formula; symmetry; method; longitudinal speed of sound in a polycrystal [km/s]; transverse speed of sound in a polycrystal [km/s]; elastic Debye temperature [K]; lab value
Cd1 In2; #225; SevenNet-0 (machine-learned potential); 2.629; 0.892; 98.93; -
rock-salt TiN; Fm-3m; PET-OMAD-S (machine-learned potential); 9.562; 5.493; 864.3; longitudinal speed of sound 9.4 km/s (Brillouin scattering), transverse speed of sound 5.72 km/s (Brillouin scattering), Debye temperature 636 K (rock-salt (B1))